{"compound": "the gas-phase dissociative ionization e⁻ + LaH(tBu)2 → La(tBu)2⁺ + H + 2 e⁻", "method": "ωB97M-V//ωB97X-D3(BJ)", "remark": "not checked against measurements", "thermochemical threshold at 0 K [eV]": 7.46}
{"compound": "gas-phase dissociative ionization e⁻ + WF5(SMe) → WF5 + SMe⁺ (rearranged) + 2 e⁻", "method": "ωB97M-V//ωB97X-D3(BJ)", "remark": "not checked against measurements; far from the other functionals", "thermochemical threshold at 0 K [eV]": 9.99}
{"compound": "gas-phase dissociative ionization e⁻ + Y(NMe2)2(OH) → Y(NMe2)2⁺ + OH + 2 e⁻", "method": "ωB97M-V//ωB97X-D3(BJ)", "remark": "not checked against measurements", "thermochemical threshold at 0 K [eV]": 10.56}
{"compound": "the gas-phase dissociative ionization e⁻ + B(CH2SiMe3)Cl2 → BCl2 + CH2SiMe3⁺ (rearranged) + 2 e⁻", "method": "CCSD(T)//ωB97X-D3(BJ)", "remark": "not checked against measurements", "thermochemical threshold at 0 K [eV]": 11.16}
{"compound": "gas-phase dissociative ionization e⁻ + Sb(tBu)Cl2 → Sb(tBu)Cl⁺ + Cl + 2 e⁻", "method": "ωB97M-V//ωB97X-D3(BJ)", "remark": "not checked against measurements", "thermochemical threshold at 0 K [eV]": 11.11}
{"compound": "the gas-phase ion-pair formation e⁻ + Si(NMe2)(OEt) → Si(OEt)⁻ + NMe2⁺ (rearranged) + e⁻", "method": "r2SCAN-D4//ωB97X-D3(BJ)", "remark": "not checked against measurements", "thermochemical threshold at 0 K [eV]": 9.09}
{"compound": "gas-phase dissociative ionization e⁻ + Zr(NMe2)3(OSiH3) → Zr(NMe2)3⁺ + SiH3O + 2 e⁻", "method": "PBE0-D3(BJ)//ωB97X-D3(BJ)", "remark": "not checked against measurements", "thermochemical threshold at 0 K [eV]": 10.82}
{"compound": "gas-phase dissociative ionization e⁻ + MnCp(NH2) → Mn(NH2) + Cp⁺ + 2 e⁻", "method": "CCSD(T)//ωB97X-D3(BJ)", "remark": "not checked against measurements; a ground state's spin is unsure", "thermochemical threshold at 0 K [eV]": 11.92}